DFT results

| compound | case | theory | remark | nuclear quadrupole coupling constant C_Q of ¹⁷O [MHz] |
|---|---|---|---|---|
| non-crystalline InGaZnO4 formed by cooling at 3 kelvin per picosecond | O atom (bonded to 3 In and 1 Zn at 1.99 to 2.21 Å), defect-free quenched configuration #2 | r2SCAN with semicore states | such values missed their lab check; a learned potential made the glass | -1.78 |